Computed values

Within r2SCAN+rVV10 on r2SCAN geometries, interstitial Ni in amorphous Al2O3 (charge state +1, EF at midgap, averaged over the lowest-energy site of each cell) (remark: not checked against measurements; a learned potential made the glass; the glass settled further in some cells) is found to have a heat of solution relative to bulk Ni of 1.42 eV and a solution energy relative to a free nickel atom of -3.43 eV. Within PBEsol + Boltzmann transport with a constant mean free path, LaPdHg [P-62m] (relaxed using the r2SCAN functional) (remark: not checked against measurements) is found to have a transverse ordinary magnetoresistance Δρ/ρ0 (three-axis mean, B × mean free path = 100 T·nm) of 2.9 %, a transverse ordinary magnetoresistance Δρ/ρ0 (three-axis mean, B × mean free path = 1000 T·nm) of 68 %, a longitudinal orbital MR ratio [ρ(B) − ρ(0)]/ρ(0) at Bℓ = 100 T nm, three-axis mean of 1.4 % and a longitudinal orbital MR ratio [ρ(B) − ρ(0)]/ρ(0) at Bℓ = 1000 T nm, three-axis mean of 27 %. Within PBEsol, wurtzite AlN alloyed with Mg and Hf at 16.7% and 16.7% of the cation sites, respectively ((0001) film, in-plane biaxial strain -3%, a single quasi-random Al32Mg8Hf8N48 configuration) (remark: the same calculation in r2SCAN+rVV10 missed its lab check) is found to have a kt² of 7.5 %. Within HSE06 on r2SCAN+rVV10 geometries, rs-AlN with 4.17 cation% Sr and 4.17 cation% Sn (no applied stress, one SQS realization with cell contents Al44Sr2Sn2N48) (remark: not checked against measurements) is found to have a valence band offset relative to the wurtzite phase (anion-aligned) of 0.35 eV and a lowest unoccupied level relative to that of the wurtzite phase, aligned at the anions of 0.67 eV. wurtzite-structure Ga0.75Sc0.25N with 12.5% of its cation sites occupied by In (no applied stress, one SQS realization with cell contents Ga30Sc12In6N48) was studied in r2SCAN (remark: the same calculation in r2SCAN+rVV10 missed its lab check), where its ε∞ perpendicular to c equals 5.81 and its ε∞,∥ equals 6.00. Within RPBE on rescaled PBEsol geometries, the (1 1 -1) surface of WSi2 (C11b structure, unreconstructed, vicinal to (110), third lowest-energy edge termination in PBEsol at midway chemical potentials, whose least coordinated atom is W with 5 neighbours, with 1 fewer Si atom per period than the crystal and its terraces would have) (remark: not checked against measurements) is found to have a work function φ of 3.8 eV. Within transition-state theory on optB88-vdW//r2SCAN+rVV10, the reaction RuO4 → RuO3* + O* at a full inhibitor layer of methanesulfonic acid (bound by MeSO3H → CH3SO3* + ½ H2; 5.7 per nm²) on clean (0001) surface of ruthenium (1.57 nm² surface unit cell, gas-phase pressure of 10 Pa) (remark: not checked against measurements; each molecule is taken to wait as the bound ion; from a constrained structure, not a true saddle; includes a rearrangement of the surface; the adsorbed precursor is ionized, so this holds only at about one per cell; the inhibitors move aside, over an unknown barrier; the top may be a constrained point on the way into the layer; with estimated vibrations) is found to have a log10 of the forward rate constant from the adsorbed state (s⁻¹) at 250 °C of -13.2. a short-circuited Al(111)/wurtzite Al0.67Sc0.33N(0001)/Al(111) capacitor (single-domain ordered-alloy slab with 8 cation planes, minority cations forming zigzag chains, fcc aluminum strained to fit the slab, atomically abrupt interfaces) was studied in self-consistent HSE06 on r2SCAN+rVV10 geometries (remark: not checked against measurements; an electrode reconstructed; a hybrid is unreliable in the metal), where its out-of-plane electric field E_film (negative if opposed to the polarization P) equals 0.9 MV/cm.